HSE06 hybrid DFT gives K2LiBP2 [No. 14] a theoretical least direct gap of 2.37 eV. r2SCAN meta-GGA predicts that Mg2Cd3O [No. 166] (no spin) has a volume of 17.3 Å³/atom.